First-principles data

formula; symmetry; functional; formation energy [eV per atom]; experiment
ZrN; P-62m; OFR2; -1.68; ZrN (Fm-3m): formation enthalpy -87 kcal/mol (298 K)